First-principles data

Crystal, Symmetry, Case, Theory, Remark, Result
"methylated amorphous SiO2 (a model of SiOCH), with 2.8 Si-CH3 and 1.4 OH per nm²", -, "reaction [C8H17O3P]H* + RuO4 → [C8H17O3P]ORuO2(OH)* at a full inhibitor layer of octylphosphonic acid (bound by OctPO3H2 + OH* → PC8H18O3* + H2O; 0.7 per nm²), 1.45 nm² cell, gas at 10 Pa", transition-state theory on optB88-vdW//r2SCAN+rVV10, not checked against measurements; one patch of a glass that a learned potential made; the slab may have a lower form; with estimated vibrations, "log10 of the net rate per site in s⁻¹ at 150 °C, ignoring competing reactions -4.8; log10 of the net rate per site in s⁻¹ at 250 °C, ignoring competing reactions -3.7; log10 of the net rate per site in s⁻¹ at 350 °C, ignoring competing reactions -3.3"
elemental silicon, -, "antimony on a lattice site next to a chlorine interstitial, total magnetic moment 0 μB for q = +2 and 1 μB for q = +1", HISS, one charge is never the lowest (negative U); the pair isn't bound at some charges; from an extrapolated curve; such values missed their lab check, "E_rel (q = +1, from the q = +2 geometry) 0.17 eV; Huang–Rhys S of the final charge state +1 after a vertical transition at the geometry of charge state +2 9.8"
IGZO, R3m, rhodium on the indium site, DD-RSH-CAM, -, zero-phonon line for electron capture in charge state +1 2.47 eV; lattice relaxation energy for electron capture by the +1 charge state 0.82 eV; mean phonon energy ħω for electron capture at q = +1 70 meV; lower-bound estimate of the Huang–Rhys parameter S for electron trapping in charge state +1 11.6; classical barrier for nonradiative electron capture in the +1 charge state 0.83 eV; photoluminescence peak energy for radiative recombination of a conduction-band electron with the defect in charge state +1 1.65 eV
CH3N(C)CHCH(O)N(CH)CH3 adsorbed on Co(0001), -, -, rev-vdW-DF2, this method missed its lab check, "energy of formation from CH4(g), NH3(g), H2O(g) and H2(g) 7.35 eV"
"polar orthorhombic (Pca2_1) ZrO2, Y on 6.25% of cation sites, Ti on 3.12% of cation sites, compensating O vacancies on 1.56% of O sites", -, "σ = 0, Zr29Y2TiO63 SQS (one configuration), homogeneous P reversal through P4_2/nmc", r2SCAN+rVV10, -, "average anion displacement during polarization switching, measured against the cations 0.527 Å; mean effective charge of an anion over its switching displacement -1.97 e"
P21/c-ZrO2, -, "epitaxially strained to the (011) plane of the polar phase at -3% biaxial strain, in its own lowest-energy orientation", DFT-LDA, not checked against measurements, "average low-frequency dielectric constant at constant strain 20.3; static permittivity normal to the film (at fixed strain, with its long axis at about 45° to the film's normal, its twofold axis in the film's plane and the normal within its acute angle) 19.2; mean optical dielectric constant 5.26; lowest principal clamped static permittivity ε^S 16.8; intermediate principal clamped static permittivity ε^S 20.2; ε_max^S (static, largest principal value) 23.9"
Ga2O3 (amorphous), -, "O atom (bonded to 4 Ga; 3.90 Å from the defect) at interstitial H (charge +1; as a hydroxyl; nearest metals Ga at 2.5 Å, Ga at 2.6 Å, Ga at 2.9 Å, Ga at 3.0 Å and Ga at 3.3 Å)", HSE06 on r2SCAN geometries, such values missed their lab check; a learned potential made the glass, C_Q(¹⁷O) 3.23 MHz
amorphous In-Ga-Zn oxide (In:Ga:Zn = 1:1:4), -, "Zn atom (bonded to 4 O at 1.92 to 2.03 Å), defect-free, quenched sample 2", r2SCAN with semicore states, such values missed their lab check; a learned potential made the glass, nuclear quadrupole coupling constant C_Q of ⁶⁷Zn -21.3 MHz